Simulation summary

compound & case & theory & remark & Zn 2p XPS binding energy shift vs. the mean over Zn atoms in the defect-free film [eV] \\
\hline
gallium zinc oxide (amorphous, 1 Ga per 2 Zn) & Zn atom (neighbours O at 1.89, 1.98 and 1.99 Å; nearest metal Zn at 2.72 Å; 2.09 Å from the defect) at an O vacancy (charge +2; the missing O was bonded to 1 Ga and 3 Zn; nearest metals Zn at 2.1 Å, Ga at 2.3 Å, Zn at 2.5 Å, Zn at 2.7 Å and Zn at 2.9 Å) & LAK ΔSCF on r2SCAN geometries & not checked against measurements; a learned potential made the glass; includes a lasting rearrangement of the glass; without the cell's charged background, about 0.2 eV higher per unit of positive charge & 1.04 \\